Calculated properties

gas-phase dissociation CoCp(PH3)⁺ → Co(PH3) + Cp⁺; ωB97M-V//ωB97X-D3(BJ) (remark: not checked against measurements; a ground state's spin is unsure); dissociation energy at 0 K: 5.97 eV
cleavage of free Rh(PF3)4⁺ into Rh(PF3)3 and PF3 with the charge remaining on Rh(PF3)3; ωB97M-V//ωB97X-D3(BJ) (remark: not checked against measurements); dissociation energy at 0 K: 1.71 eV